{"compound": "BaNiF6", "space_group": "R-3m", "system": "(11-20) surface, 11.0 Å film", "method": "r2SCAN+rVV10", "electron affinity [eV]": 7.08}
{"compound": "trigonal Cs2CeCl6", "space_group": "P-3m1, #164", "system": "(0001) surface, 18.0 Å film", "method": "r2SCAN", "electron affinity [eV]": 5.37}